* Ca2ScPt7P3 (#119), element: P: r2SCAN, harmonic root-mean-square displacement of P along one axis at 298 K by r2SCAN 0.07 Å